First-principles data

stannic oxide (P4$_2$/mnm) (rutile-type lattice, shear plane (010), shear direction [001], with relaxation of all other stresses) was studied in DFT-r2SCAN, where its distance between the Sn-O neighbours that the load stretches most (at 0% shear strain) equals 2.060 Å, its distance between the Sn-O neighbours that the load stretches most (at 1.4% shear strain) equals 2.061 Å, its distance between the Sn-O neighbours that the load stretches most (at 3.5% shear strain) equals 2.062 Å, its distance between the Sn-O neighbours that the load stretches most (at 7% shear strain) equals 2.066 Å, its distance between the Sn-O neighbours that the load stretches most (at 10.5% shear strain) equals 2.073 Å and its distance between the Sn-O neighbours that the load stretches most (at 14% shear strain) equals 2.083 Å.